When GeSi7 in Amm2, #38 (+1% biaxial strain in (100), no Poisson relaxation) is calculated with PBE0, the calculated band-gap energy is 1.77 eV.
We ran revPBE on PtPd intermetallic in I41/amd, #141 and found that its calculated band-gap energy is 0.00 eV.
When gallium scandium nitride (GaSc5N6) in P-6m2, #187 (+3% uniaxial deformation along [0001], cell otherwise fixed) is calculated with HSE06, the calculated band-gap energy is 2.10 eV.
We ran GW (G0W0 from PBE) on cubic rubidium lead iodide and found that its calculated band-gap energy is 2.19 eV.
When CuInF2Cl2 in P4mm, #99 is calculated with HSE06, the calculated band-gap energy is 0.00 eV.
When wurtzite GaAs in P63mc is calculated with r2SCAN, the calculated band-gap energy is 0.98 eV. Experimentally, GaAs (phase not stated) has a band gap of 1.42 eV (298 K, direct, intrinsic).
We ran GFN1-xTB (tight binding) on ScB7N8 in Cm and found that its calculated band-gap energy is 0.48 eV.
We ran PBEsol on Ge2SnSiO8 in Pmmm, #47 and found that its calculated band-gap energy is 1.55 eV.
When AgBi2S3Br in P21/m, #11 (-1.2% [100] uniaxial strain) is calculated with HSE06, the calculated band-gap energy is 1.32 eV.
When HfSiC2 in P3m1 (+1.5% shear strain between [1-100] and [0001]) is calculated with GW (G0W0 from PBE), the calculated band-gap energy is 1.53 eV.
We ran r2SCAN on Al3As2PO12 in C2, #5 and found that its calculated band-gap energy is 5.12 eV.
We ran revPBE on rock-salt zinc oxide in Fm-3m, #225 and found that its calculated band-gap energy is 0.96 eV. In experiments on ZnO (phase not stated), the band gap is 3.4 eV (intrinsic, undoped).
We ran HSE06@PBE on BaSrZr2O6 in Amm2 (+2.4% biaxial strain in the (100) plane, other dimensions held) and found that its calculated band-gap energy is 5.12 eV.
When hafnium zirconium titanium nitride (HfZrTiN3) in P3m1, #156 (under biaxial strain of +1.6% in the (0001) plane) is calculated with PBEsol, the calculated band-gap energy is 0.00 eV.
When Sn6CO in P312, #149 is calculated with PBEsol, the calculated band-gap energy is 0.00 eV.
We ran HSE06@PBE on tin tungsten oxide (SnWO5) in Cc, #9 (at p = 2 GPa) and found that its calculated band-gap energy is 3.43 eV.
When zinc-blende AlP in F-43m (+3.38% shear strain between [110] and [001]) is calculated with PBE0, the calculated band-gap energy is 2.74 eV. As measured, unstrained AlP (zincblende, F-43m) has a band gap of 2.45 eV (298 K, indirect).
When magnesium cadmium zinc telluride (MgCdZn2Te4) in Cm, #8 is calculated with WC, the calculated band-gap energy is 1.12 eV.
We ran GFN1-xTB (tight binding) on W2SSe3 in P2/m (+2% biaxial strain in the (001) plane) and found that its calculated band-gap energy is 1.34 eV.
When titanium vanadium oxide (TiV3O8) in P2/m, #10 is calculated with rSCAN, the calculated band-gap energy is 0.00 eV.
We ran HSE06@PBE on KMgSb in P4/nmm (-1.5% biaxial strain in the (001) plane) and found that its calculated band-gap energy is 2.04 eV.
When TiMoS2Te2 in P-6m2, #187 (+1.5% biaxial strain in (0001), no Poisson relaxation) is calculated with LDA, the calculated band-gap energy is 0.00 eV.
When B1 silver bromide is calculated with r2SCAN, the calculated band-gap energy is 1.29 eV. In the lab, AgBr (Fm-3m) shows a band gap of 2.8 eV (probably from optical gap).
We ran PBE on beta-manganese monoboride (ferromagnetic) and found that its calculated band-gap energy is 0.00 eV. As measured, MnB (Pnma) has a band gap of 0 eV (a metal, no gap).